{"compound": "a-InGaZnO₄ at a low density of 5.24 g/cm³", "system": "O atom (bonded to 1 In and 2 Ga; 2.88 Å from the defect) at an O vacancy holding one H (charge +1; as H on metal; the missing O was bonded to 1 In, 1 Ga and 1 Zn; nearest metals In at 2.1 Å, Zn at 2.4 Å, Ga at 3.3 Å, In at 3.5 Å and Zn at 3.7 Å)", "method": "r²SCAN", "remark": "not checked against measurements; a learned potential made the glass; includes a lasting rearrangement of the glass; without the cell's charged background, about 0.2 eV higher per unit of positive charge; with the core hole its sign may differ", "ΔEB(O 1s, initial state) with respect to the pristine-film O average [eV]": 0.44, "ΔEB(O 1s, initial state) with respect to the same site in the defect-free cell [eV]": 0.27}